Computed values

| crystal | space group | system | method | remark | result |
|---|---|---|---|---|---|
| alpha-Al2O3 | - | defect pair of substitutional fluorine on the oxygen site and substitutional zinc on the aluminum site, spin-1/2 center with charge -1 and roughly C1 symmetry | HSE06 | this charge is never the stable one | sum of Al atomic spin populations 0.27 electrons; sum of F atomic spin populations 0.15 electrons; sum of O atomic spin populations 0.35 electrons; sum of Zn atomic spin populations 0.22 electrons |
| wurtzite AlN | P63mc | O on N's site next to O on N's site, charge -1, spin 1/2, about C1 symmetry | PBEsol on HSE06 geometries | this charge is never the stable one | sum of Al atomic spin populations 0.67 electrons; sum of N atomic spin populations 0.30 electrons; sum of O atomic spin populations 0.03 electrons |